Relaxed structures from a DFT study of N on Si's site at the Si core of the Lomer edge dislocation in SiC (F-43m)

They can include metastable forms and reference structures, such as a clean host or a free molecule. Learned potentials proposed many of the starting structures, and made any amorphous part.

The defect in the dipole's cell (C280NSi279, charge -1), relaxed in r2SCAN:
560
Lattice="15.3561 -15.482 -1.5404 15.3562 15.482 1.5401 0 0 12.3218" pbc="T T T"
Si 7.051 -1.016 -0.051
Si 15.316 -13.821 0.001
C 13.918 -12.652 0.001
C 16.973 -12.728 0
Si 18.839 -9.455 -0.003
Si 15.753 -9.401 0
Si 12.74 -9.321 0.001
Si 9.729 -9.211 0.002
C 20.435 -8.36 0
C 14.278 -8.267 0
C 17.321 -8.316 -0.002
C 8.187 -8.196 0.002
C 11.269 -8.208 0.002
Si 6.649 -5.158 -0.007
Si 9.72 -5.15 -0.009
Si 12.733 -5.065 -0.004
Si 15.736 -4.992 0.001
Si 18.823 -4.955 0.001
Si 21.964 -4.887 0.001
Si 25.116 -4.884 0
C 8.172 -4.15 -0.019
C 5.205 -4.025 -0.026
C 11.185 -4.044 -0.009
C 14.162 -3.906 0
C 17.215 -3.863 0.001
C 20.339 -3.795 0.001
C 26.747 -3.791 0
C 23.541 -3.696 0.001
Si 9.338 -1.022 0.003
Si 4.18 -0.677 0.003
Si 12.2 -0.669 0.003
Si 1.126 -0.584 0
Si 15.25 -0.584 0.001
Si 18.353 -0.522 0.002
Si 28.733 -0.517 0
Si 21.547 -0.373 0.001
Si 25.534 -0.37 0
C 15.069 -14.906 1.541
Si 14.076 -11.565 1.542
Si 17.128 -11.634 1.542
C 18.765 -10.57 1.542
C 15.666 -10.492 1.542
C 12.676 -10.374 1.542
Si 8.186 -7.18 1.539
Si 11.269 -7.18 1.538
Si 14.288 -7.194 1.54
Si 17.332 -7.199 1.542
Si 20.437 -7.205 1.541
Si 23.542 -7.206 1.54
C 6.642 -6.166 1.537
C 9.726 -6.161 1.535
C 12.773 -6.112 1.538
C 15.791 -6.088 1.541
C 18.869 -6.081 1.542
C 21.988 -6.041 1.541
Si 8.188 -3.162 1.533
Si 5.255 -3.005 1.533
Si 11.128 -3.007 1.539
Si 14.046 -2.818 1.541
Si 17.099 -2.757 1.542
Si 20.254 -2.667 1.542
Si 26.828 -2.667 1.54
Si 23.538 -2.538 1.541
C 6.775 -2.039 1.507
C 9.604 -2.041 1.534
C 3.932 -1.757 1.54
C 12.448 -1.755 1.539
C 15.469 -1.671 1.54
C 18.564 -1.615 1.541
C 28.528 -1.611 1.54
C 21.773 -1.484 1.541
C 25.314 -1.481 1.54
Si 6.247 1.437 1.544
Si 10.142 1.443 1.542
Si 3.053 1.596 1.541
Si 13.326 1.603 1.54
Si 16.413 1.664 1.541
Si 19.432 1.757 1.541
Si 27.65 1.757 1.541
Si 22.252 2.081 1.542
Si 24.831 2.082 1.541
C 8.189 2.408 1.541
C 4.788 2.646 1.54
C 11.595 2.659 1.538
C 14.761 2.761 1.539
C 17.813 2.831 1.54
C 20.699 3.046 1.542
C 26.386 3.046 1.541
C 23.542 3.32 1.541
Si 6.624 5.942 1.54
Si 9.751 5.946 1.54
Si 12.898 6.04 1.539
Si 15.98 6.086 1.54
Si 18.99 6.16 1.542
Si 22 6.27 1.542
C 8.187 7.108 1.54
C 11.298 7.13 1.539
C 14.416 7.179 1.539
C 17.456 7.221 1.541
C 20.461 7.274 1.543
Si 19.007 10.426 1.528
Si 12.906 10.532 1.54
Si 15.998 10.492 1.54
C 14.518 11.623 1.54
C 17.571 11.578 1.54
Si 15.317 -13.821 3.081
C 13.918 -12.653 3.081
C 16.973 -12.728 3.082
Si 18.839 -9.455 3.086
Si 15.752 -9.4 3.083
Si 12.737 -9.317 3.081
Si 9.727 -9.207 3.081
C 20.435 -8.36 3.083
C 14.276 -8.264 3.082
C 17.32 -8.315 3.085
C 8.186 -8.19 3.081
C 11.265 -8.2 3.081
Si 6.651 -5.153 3.081
Si 9.725 -5.15 3.08
Si 12.738 -5.067 3.081
Si 15.739 -4.992 3.082
Si 18.824 -4.955 3.082
Si 21.964 -4.887 3.081
Si 25.116 -4.884 3.08
C 8.185 -4.16 3.08
C 11.196 -4.051 3.08
C 5.186 -4.045 3.081
C 14.167 -3.906 3.081
C 17.218 -3.863 3.082
C 20.34 -3.795 3.082
C 26.746 -3.791 3.08
C 23.542 -3.696 3.081
Si 7.043 -1.031 3.08
Si 9.342 -1.032 3.08
Si 4.178 -0.674 3.081
Si 12.206 -0.673 3.08
Si 1.125 -0.583 3.081
Si 15.255 -0.585 3.081
Si 18.355 -0.522 3.082
Si 28.731 -0.518 3.08
Si 21.548 -0.373 3.082
Si 25.534 -0.37 3.081
C 5.9 0.375 3.081
C 10.48 0.38 3.079
C 2.801 0.514 3.082
C 13.578 0.519 3.079
C 16.664 0.578 3.08
C 19.758 0.673 3.081
C 27.328 0.674 3.081
C 22.723 1.065 3.081
C 24.361 1.066 3.081
Si 8.19 3.583 3.08
Si 4.915 3.759 3.082
Si 11.467 3.766 3.078
Si 14.606 3.852 3.08
Si 17.653 3.915 3.081
Si 20.605 4.095 3.082
Si 26.478 4.097 3.081
Si 23.541 4.284 3.082
C 6.598 4.779 3.081
C 9.777 4.783 3.079
C 12.969 4.924 3.079
C 16.066 4.997 3.08
C 19.052 5.108 3.082
C 22.012 5.268 3.083
C 25.072 5.268 3.082
Si 11.293 8.28 3.08
Si 14.404 8.29 3.079
Si 17.448 8.294 3.078
Si 20.461 8.299 3.08
C 9.742 9.445 3.08
C 12.863 9.408 3.08
C 15.945 9.403 3.08
C 18.965 9.38 3.074
Si 14.633 12.724 3.08
Si 17.689 12.663 3.081
C 16.268 13.812 3.08
C 15.071 -14.906 4.621
Si 14.078 -11.565 4.621
Si 17.133 -11.638 4.624
C 18.777 -10.584 4.632
C 15.671 -10.494 4.623
C 12.678 -10.375 4.62
Si 8.186 -7.18 4.622
Si 11.269 -7.179 4.623
Si 14.288 -7.193 4.623
Si 17.331 -7.196 4.624
Si 20.438 -7.204 4.623
Si 23.543 -7.205 4.621
C 6.642 -6.165 4.624
C 9.726 -6.161 4.626
C 12.773 -6.112 4.624
C 15.79 -6.086 4.623
C 18.869 -6.08 4.623
C 21.988 -6.04 4.622
Si 8.188 -3.163 4.627
Si 5.255 -3.005 4.628
Si 11.127 -3.007 4.622
Si 14.046 -2.817 4.622
Si 17.099 -2.757 4.622
Si 20.254 -2.667 4.623
Si 26.828 -2.667 4.62
Si 23.538 -2.538 4.621
C 9.603 -2.041 4.625
C 3.932 -1.757 4.621
C 12.448 -1.755 4.622
C 15.469 -1.671 4.621
C 18.564 -1.615 4.622
C 28.528 -1.612 4.621
C 21.773 -1.484 4.622
C 25.314 -1.481 4.621
Si 6.248 1.437 4.618
Si 10.141 1.442 4.616
Si 3.053 1.596 4.622
Si 13.326 1.603 4.619
Si 16.413 1.664 4.62
Si 19.432 1.756 4.621
Si 27.65 1.757 4.621
Si 22.252 2.08 4.622
Si 24.831 2.081 4.621
C 8.189 2.408 4.619
C 4.789 2.646 4.624
C 11.594 2.659 4.618
C 14.762 2.761 4.619
C 17.813 2.831 4.62
C 20.699 3.046 4.622
C 26.386 3.046 4.621
C 23.542 3.319 4.621
Si 6.624 5.942 4.622
Si 9.751 5.947 4.619
Si 12.899 6.04 4.62
Si 15.983 6.09 4.62
Si 18.993 6.164 4.621
Si 22.001 6.274 4.621
C 8.188 7.108 4.621
C 11.298 7.13 4.62
C 14.417 7.18 4.62
C 17.46 7.228 4.621
C 20.462 7.281 4.621
Si 19.001 10.42 4.621
Si 12.906 10.532 4.62
Si 15.997 10.494 4.62
C 14.516 11.623 4.62
C 17.569 11.579 4.621
C 6.775 -2.039 4.653
Si 15.325 -13.822 6.161
C 13.924 -12.654 6.162
C 16.988 -12.735 6.164
Si 18.84 -9.454 6.165
Si 15.754 -9.4 6.163
Si 12.74 -9.321 6.16
Si 9.729 -9.211 6.16
C 20.437 -8.36 6.163
C 14.279 -8.267 6.162
C 17.321 -8.314 6.164
C 8.187 -8.197 6.159
C 11.269 -8.208 6.159
Si 6.649 -5.158 6.168
Si 9.72 -5.149 6.17
Si 12.732 -5.064 6.166
Si 15.736 -4.991 6.163
Si 18.823 -4.954 6.163
Si 21.964 -4.887 6.162
Si 25.116 -4.884 6.161
C 8.172 -4.149 6.18
C 5.205 -4.025 6.187
C 11.184 -4.043 6.17
C 14.162 -3.905 6.163
C 17.215 -3.862 6.163
C 20.339 -3.795 6.163
C 26.747 -3.791 6.161
C 23.542 -3.695 6.162
Si 7.05 -1.017 6.211
Si 9.337 -1.022 6.156
Si 4.18 -0.678 6.16
Si 12.2 -0.669 6.158
Si 1.126 -0.584 6.16
Si 15.25 -0.584 6.161
Si 18.353 -0.522 6.162
Si 28.733 -0.517 6.161
Si 21.547 -0.373 6.162
Si 25.534 -0.37 6.161
C 5.904 0.375 6.159
C 10.473 0.386 6.162
C 2.805 0.512 6.163
C 13.573 0.52 6.16
C 16.66 0.578 6.161
C 19.756 0.673 6.161
C 27.33 0.674 6.161
C 22.722 1.065 6.162
C 24.362 1.066 6.161
Si 8.191 3.586 6.155
Si 4.932 3.737 6.173
Si 11.464 3.765 6.159
Si 14.603 3.851 6.159
Si 17.652 3.915 6.16
Si 20.605 4.095 6.161
Si 26.479 4.097 6.16
Si 23.542 4.283 6.161
C 6.602 4.775 6.164
C 9.777 4.783 6.159
C 12.967 4.923 6.16
C 16.064 4.996 6.159
C 19.052 5.108 6.16
C 22.012 5.268 6.16
C 25.073 5.268 6.16
Si 11.293 8.281 6.16
Si 14.404 8.291 6.16
Si 17.448 8.294 6.164
Si 20.46 8.299 6.163
C 9.742 9.445 6.161
C 12.863 9.408 6.16
C 15.945 9.403 6.161
C 18.965 9.381 6.167
Si 14.633 12.724 6.161
Si 17.689 12.663 6.16
C 16.268 13.812 6.161
C 15.087 -14.906 7.702
Si 14.081 -11.566 7.701
Si 17.137 -11.638 7.702
C 18.778 -10.58 7.703
C 15.673 -10.496 7.702
C 12.68 -10.376 7.701
Si 8.188 -7.191 7.7
Si 11.274 -7.19 7.7
Si 14.29 -7.196 7.702
Si 17.332 -7.196 7.703
Si 20.438 -7.204 7.702
Si 23.543 -7.205 7.701
C 6.641 -6.181 7.7
C 9.732 -6.179 7.699
C 12.774 -6.116 7.702
C 15.79 -6.086 7.703
C 18.869 -6.08 7.703
C 21.988 -6.04 7.702
Si 8.179 -3.174 7.734
Si 5.261 -2.99 7.745
Si 11.109 -3.002 7.712
Si 14.038 -2.819 7.702
Si 17.094 -2.757 7.703
Si 20.253 -2.666 7.703
Si 26.829 -2.667 7.701
Si 23.537 -2.538 7.702
C 9.564 -2.022 7.722
C 3.931 -1.763 7.7
C 12.43 -1.755 7.7
C 15.459 -1.67 7.702
C 18.559 -1.614 7.702
C 28.53 -1.611 7.701
C 21.772 -1.483 7.702
C 25.315 -1.481 7.701
Si 6.315 1.38 7.706
Si 10.106 1.46 7.688
Si 3.071 1.587 7.705
Si 13.311 1.606 7.697
Si 16.407 1.664 7.7
Si 19.43 1.757 7.701
Si 27.654 1.757 7.701
Si 22.251 2.081 7.702
Si 24.832 2.081 7.701
C 8.203 2.401 7.693
C 4.826 2.597 7.731
C 11.581 2.654 7.701
C 14.753 2.759 7.7
C 17.809 2.83 7.7
C 20.698 3.046 7.702
C 26.388 3.046 7.701
C 23.543 3.319 7.701
Si 6.627 5.943 7.702
Si 9.751 5.947 7.699
Si 12.898 6.04 7.7
Si 15.979 6.086 7.7
Si 18.99 6.16 7.7
Si 22 6.27 7.7
C 8.188 7.109 7.701
C 11.297 7.13 7.7
C 14.415 7.179 7.7
C 17.455 7.221 7.7
C 20.461 7.274 7.7
Si 19.007 10.426 7.713
Si 12.906 10.532 7.701
Si 15.998 10.493 7.701
C 14.518 11.623 7.701
C 17.571 11.578 7.701
C 6.799 -1.964 7.892
Si 15.325 -13.822 9.242
C 13.924 -12.654 9.241
C 16.988 -12.735 9.24
Si 18.84 -9.454 9.24
Si 15.755 -9.401 9.242
Si 12.741 -9.322 9.241
Si 9.73 -9.212 9.242
C 20.437 -8.36 9.242
C 14.279 -8.267 9.242
C 17.322 -8.315 9.242
C 8.187 -8.198 9.242
C 11.27 -8.209 9.241
Si 6.646 -5.178 9.242
Si 9.732 -5.175 9.241
Si 12.735 -5.069 9.242
Si 15.736 -4.992 9.243
Si 18.823 -4.954 9.243
Si 21.964 -4.887 9.243
Si 25.116 -4.884 9.241
C 8.189 -4.198 9.241
C 5.178 -4.069 9.242
C 11.186 -4.054 9.241
C 14.16 -3.905 9.242
C 17.214 -3.862 9.243
C 20.338 -3.794 9.243
C 26.746 -3.791 9.241
C 23.541 -3.695 9.242
N 7.049 -1.119 9.241
Si 9.256 -1.055 9.242
Si 4.215 -0.71 9.242
Si 12.176 -0.692 9.241
Si 1.141 -0.589 9.242
Si 15.24 -0.588 9.242
Si 18.348 -0.523 9.243
Si 28.738 -0.519 9.241
Si 21.546 -0.373 9.243
Si 25.535 -0.371 9.242
C 6.092 0.145 9.242
C 10.333 0.398 9.239
C 2.85 0.506 9.242
C 13.533 0.523 9.24
C 16.648 0.579 9.241
C 19.752 0.673 9.242
C 27.335 0.675 9.242
C 22.722 1.065 9.242
C 24.363 1.066 9.242
Si 8.195 3.583 9.241
Si 4.933 3.741 9.243
Si 11.462 3.765 9.239
Si 14.601 3.851 9.24
Si 17.65 3.914 9.241
Si 20.604 4.094 9.242
Si 26.481 4.096 9.241
Si 23.542 4.283 9.241
C 6.605 4.774 9.242
C 9.776 4.782 9.24
C 12.965 4.923 9.239
C 16.062 4.995 9.24
C 19.051 5.107 9.241
C 22.011 5.267 9.241
C 25.074 5.267 9.241
Si 11.292 8.28 9.241
Si 14.402 8.29 9.24
Si 17.442 8.286 9.24
Si 20.456 8.289 9.241
C 9.741 9.445 9.241
C 12.862 9.408 9.241
C 15.943 9.401 9.241
C 18.956 9.366 9.241
Si 14.634 12.723 9.241
Si 17.688 12.657 9.24
C 16.272 13.811 9.241
C 6.8 -1.964 10.59
Si 8.18 -3.174 10.749
Si 5.262 -2.99 10.738
C 15.071 -14.906 10.782
Si 14.079 -11.566 10.782
Si 17.133 -11.639 10.78
C 18.777 -10.584 10.773
C 15.671 -10.495 10.781
C 12.679 -10.376 10.782
Si 8.188 -7.191 10.783
Si 11.274 -7.19 10.783
Si 14.29 -7.196 10.782
Si 17.331 -7.197 10.782
Si 20.438 -7.204 10.782
Si 23.542 -7.206 10.782
C 6.641 -6.182 10.783
C 9.733 -6.179 10.784
C 12.774 -6.117 10.781
C 15.79 -6.087 10.782
C 18.869 -6.08 10.783
C 21.988 -6.04 10.782
Si 11.11 -3.003 10.771
Si 14.039 -2.819 10.783
Si 17.095 -2.757 10.783
Si 20.252 -2.666 10.783
Si 26.828 -2.667 10.781
Si 23.537 -2.538 10.782
C 9.565 -2.023 10.76
C 3.931 -1.763 10.784
C 12.43 -1.755 10.783
C 15.459 -1.67 10.782
C 18.559 -1.614 10.783
C 28.53 -1.611 10.781
C 21.772 -1.483 10.783
C 25.315 -1.481 10.782
Si 6.317 1.379 10.778
Si 10.104 1.46 10.792
Si 3.071 1.587 10.779
Si 13.311 1.606 10.783
Si 16.406 1.664 10.782
Si 19.43 1.757 10.783
Si 27.654 1.757 10.782
Si 22.251 2.081 10.783
Si 24.832 2.082 10.782
C 8.202 2.402 10.789
C 4.827 2.596 10.754
C 11.58 2.654 10.777
C 14.753 2.759 10.779
C 17.809 2.83 10.781
C 20.698 3.046 10.782
C 26.388 3.046 10.781
C 23.543 3.32 10.782
Si 6.628 5.942 10.782
Si 9.75 5.947 10.782
Si 12.898 6.04 10.78
Si 15.978 6.085 10.781
Si 18.989 6.159 10.782
Si 22 6.269 10.782
C 8.188 7.109 10.782
C 11.297 7.129 10.78
C 14.415 7.179 10.78
C 17.454 7.22 10.781
C 20.46 7.273 10.782
Si 18.99 10.405 10.782
Si 12.905 10.532 10.781
Si 15.995 10.491 10.781
C 14.516 11.623 10.781
C 17.568 11.575 10.782
C 5.903 0.375 12.326
C 10.473 0.386 12.318
C 2.805 0.512 12.322
C 13.573 0.521 12.32
C 16.66 0.578 12.321
C 19.756 0.673 12.322
C 27.33 0.674 12.322
C 22.722 1.065 12.323
C 24.362 1.067 12.322
Si 8.191 3.586 12.327
Si 4.932 3.736 12.312
Si 11.464 3.764 12.32
Si 14.603 3.851 12.32
Si 17.651 3.914 12.322
Si 20.605 4.094 12.323
Si 26.48 4.096 12.322
Si 23.542 4.283 12.323
C 6.602 4.776 12.32
C 9.776 4.783 12.321
C 12.967 4.923 12.319
C 16.063 4.995 12.321
C 19.051 5.107 12.323
C 22.011 5.267 12.323
C 25.074 5.267 12.323
Si 11.292 8.28 12.321
Si 14.402 8.29 12.321
Si 17.442 8.286 12.323
Si 20.456 8.289 12.323
C 9.741 9.445 12.322
C 12.862 9.408 12.321
C 15.944 9.401 12.322
C 18.957 9.366 12.322
Si 14.634 12.724 12.321
Si 17.688 12.657 12.323
C 16.272 13.811 12.322
